Simulation summary

1. germanium, vacancy paired with a F interstitial, at the measured lattice, charge -1, spin 1, about Cs symmetry, nucleus: Ge with 4 Ge at 2.45 to 2.48 Å, 6.68 Å from the atom with the most spin, mean of 2 alike: HSE06 (remark: the ground state is unsure; probably depends on the cell's size) N↑ − N↓ in the atom's Voronoi cell 0.024 electrons, integrated s spin density inside the atomic PAW sphere 0.004 electrons, local p-channel spin population (PAW-sphere projection) 0.009 electrons, d-orbital spin population in the atom's PAW sphere 0.001 electrons
2. α-cristobalite SiO2(101) surface with 4.9 single silanol groups per nm², band of the wag of CH2 bonded to C and Si (mixed with the rock of CH3 bonded to C; one mode per cell) at the reacting site after the step O-H* + Si(nPr)Cl3 → O-Si(nPr)Cl2* + HCl, 1.6 nm² supercell: rev-vdW-DF2 (remark: such values missed their lab check in r2SCAN+rVV10; the product may have lower forms) harmonic frequency 1188 cm^-1